compound  case  functional  remark  result
O(2×1)/Mo(110) with threefold-hollow adsorption at θ_O = 0.5  surface Mo atom (bonded to O and 10 Mo, and to O and C of the adsorbate; 1.1 Å below the adsorbate-free surface's top heavy atom) beside intact adsorbed W(CO)6, coverage = 0.89/nm2  RPBE ΔSCF on r²SCAN+rVV10 geometries  its lab check passed, but had no case like this; at best metastable, as a reacted form is lower  Mo 3d5/2 binding energy (referenced to the Fermi level, calibrated to one measured line) 228.24 eV; Mo 3d5/2 binding energy shift relative to the substrate peak 0.34 eV
gaseous SiCl3(dmae)  name: trichloro(2-dimethylaminoethoxy)silane  ωB97M-V without VV10//ωB97X-D3(BJ)  not checked against measurements  electronic contribution to the mean static polarizability 18.6 Å^3